First-principles data

Calculations on a surface Ir atom (bonded to 9 Ir, and to C and Mo of the adsorbate; 0.2 Å above the adsorbate-free surface's top heavy atom; one of 2 alike) beside intact adsorbed Mo(CO)6 on Ir(111) (clean surface) (coverage 0.98 per nm²) with r2SCAN ΔSCF on r2SCAN+rVV10 geometries (remark: its lab check passed, but had no case like this; at best metastable, as a reacted form is lower) yield an Ir 4f7/2 core-level binding energy relative to E$_F$ (calibrated against one experimental peak) of 60.81 eV, a ΔBE(Ir 4f7/2) vs. the substrate peak of 0.00 eV, an initial-state term of ΔE$_B$(Ir 4f7/2) relative to the substrate line of -0.21 eV and a core-hole screening contribution to the Ir 4f7/2 BE shift relative to the substrate signal of 0.21 eV.